{"compound": "CdI2-type tin(IV) selenide", "method": "CHGNet 0.3.0+D3(BJ) (machine-learned potential)", "lowest zone-centre optic mode frequency (negative when imaginary) [1/cm]": 81.68}
{"compound": "RuAl", "space_group": "P-6m2", "method": "GGA-PBE", "lowest zone-centre optic mode frequency (negative when imaginary) [1/cm]": 226.4}
{"compound": "Co₂W₂Ta", "space_group": "I4/mmm, #139", "method": "MACE-MPA-0 (machine-learned potential)", "lowest zone-centre optic mode frequency (negative when imaginary) [1/cm]": 78.79}
{"compound": "cadmium(II) iodide", "system": "two-dimensional crystal, biaxial strain ε∥ = +3%", "method": "GGA-PBEsol", "lowest zone-centre optic mode frequency (negative when imaginary) [1/cm]": 50.01}
{"compound": "fluorite-type lanthanum dihydride", "space_group": "Fm3̄m, #225", "system": "+1.5% [001] uniaxial strain", "method": "r²SCAN", "lowest zone-centre optic mode frequency (negative when imaginary) [1/cm]": 799.3}
{"compound": "Mg₂STe", "space_group": "R3m, #160", "method": "GGA-PBEsol", "lowest zone-centre optic mode frequency (negative when imaginary) [1/cm]": 57.79}
{"compound": "Mg6AuPd", "space_group": "P4/mmm", "method": "PET-OMat-S (machine-learned potential)", "lowest zone-centre optic mode frequency (negative when imaginary) [1/cm]": 57.13}
{"compound": "Pb2SSe", "space_group": "R-3m", "method": "GGA-PBEsol", "lowest zone-centre optic mode frequency (negative when imaginary) [1/cm]": 50.81}
{"compound": "AlGa₇P₈", "space_group": "P4̄m2, #115", "system": "in the Ga₇AlAs₈ lattice", "method": "GGA-PBEsol", "lowest zone-centre optic mode frequency (negative when imaginary) [1/cm]": 51.88}
{"compound": "L12 Cu₃Au", "system": "+2% [001] uniaxial strain", "method": "r²SCAN", "lowest zone-centre optic mode frequency (negative when imaginary) [1/cm]": 110.5}
{"compound": "I-AuBr", "space_group": "I41/amd", "method": "r2SCAN+D3(BJ)", "lowest zone-centre optic mode frequency (negative when imaginary) [1/cm]": 15.37, "mean clamped-ion dielectric constant": 5.167}
{"compound": "ZrHfBa₂O₆", "space_group": "P4/mmm, #123", "system": "-2.4% equibiaxial strain in (110)", "method": "GGA-PBEsol", "lowest zone-centre optic mode frequency (negative when imaginary) [1/cm]": 75.35, "mean clamped-ion dielectric constant": 4.845, "mean long-wavelength refractive index": 2.201}
{"compound": "PtHfS₂Se₂", "space_group": "Pm, #6", "system": "strained +4.5% in shear between [010] and [100]", "method": "r2SCAN+rVV10", "lowest zone-centre optic mode frequency (negative when imaginary) [1/cm]": 68.21}
{"compound": "Hg₆S₃Te₂Se", "space_group": "P31m, #157", "method": "Stillinger-Weber (force field)", "lowest zone-centre optic mode frequency (negative when imaginary) [1/cm]": 46.52}
{"compound": "AlCuCo₂", "space_group": "P3m1, #156", "method": "EAM (force field)", "lowest zone-centre optic mode frequency (negative when imaginary) [1/cm]": 78.39}
{"compound": "alpha-zirconium", "method": "PET-OMat-S (machine-learned potential)", "lowest zone-centre optic mode frequency (negative when imaginary) [1/cm]": 57.47}